- InAlO3 in R3c: LDA (remark: doubtful: it includes the strain energy of another functional's geometry) formation energy -2.68 eV/atom
- TaV₂SiC₄ in P3m1, trigonal, ε_biax = -1% in the (10-10) plane: r2SCAN lattice constant c 10.57 Å, density 6.416 g/cm³, mean distance to the nearest neighbour 1.937 Å, shortest distance from C to its first shell of neighbours 1.906 Å, longest distance from C to its first shell of neighbours 2.058 Å, strain normal to the (10-10) plane 0.823 %